Within harmonic transition-state theory on r2SCAN+rVV10//rev-vdW-DF2, the elementary step MoOCl4* → MoOCl3* + Cl* on C2H5-covered Mo(110) with 3.6 preadsorbed C2H5 per nm² (A = 1.12 nm²) (remark: the same calculation in rev-vdW-DF2 missed its lab check on clean surfaces' barriers; the layer rearranges into a higher form than its reference, and a lower one may exist; may be too fast, as any rise to the separated fragments isn't counted) is found to have a log10 of the reactive sticking coefficient at 300 °C, neglecting site blocking by the layer of 0.0.
the reaction N2H4* → 2 NH2* on Ru(0001) precovered with 11.8 O per nm² (1.02 nm² cell) was studied in harmonic transition-state theory on rev-vdW-DF2 (remark: this method missed its lab check on clean surfaces' barriers; the layer rearranges into a higher form than its reference, and a lower one may exist; any barrier to entering the layer is left out), where its log10 of the reactive sticking coefficient at 300 °C, neglecting site blocking by the layer equals -0.2.